Simulation summary

PBEsol run on ReMoO6 [P4mm], Nb at the Mo position (Nb_Mo), 1 in 4 finished: density of states within about 0.4 eV of the Fermi energy = 0.155 states/eV per atom
PBE run on V2SbTeS [P2_1/m] (remark: doubtful: it includes the strain energy of another functional's geometry) finished: formation enthalpy = -0.47 eV/atom
PBE run on Si4Sn3Ge [Pm] finished: mass density = 4.272 g/cm³, ⟨dNN⟩ = 2.476 Å, a-axis lattice constant = 7.287 Å, b = 4.197 Å, c-axis length = 7.300 Å, β (conventional cell) = 109.6 degrees
r2SCAN run on TaAl12, (001) film, about 8 Å thick (remark: doubtful) finished: density of states within about 0.2 eV of the Fermi energy = 0.379 states/eV per atom
PBE0@PBE run on GaAlAs2 [C2] finished: theoretical energy gap = 2.25 eV
SevenNet-l3i5 (machine-learned potential) run on In3P2As [I-4m2] finished: elastic tensor component C44 = 34.43 GPa
MACE-MPA-0+D3(BJ) (machine-learned potential) run on AlTaO4 [Pbcn], (010) surface, 17.1 Å film finished: surface energy σ = 1.46 J m⁻²
PBE run on alpha-quartz BeF2 [P3121] finished: formation enthalpy = -3.21 eV/atom [measured: formation enthalpy -1026.8 kJ/mol (quartz type, 298 K)]